Computed values

We ran r2SCAN meta-GGA on the tantalum niobium silicide Ta2NbSi2 (space group P4/mbm) and found that its shear modulus is 127 GPa, its Young's modulus E is 318 GPa, its Poisson ratio is 0.26, its calculated density is 10.8 g/cm3, its bulk modulus −V(∂P/∂V) is 216 GPa and its universal anisotropic index is 0.13.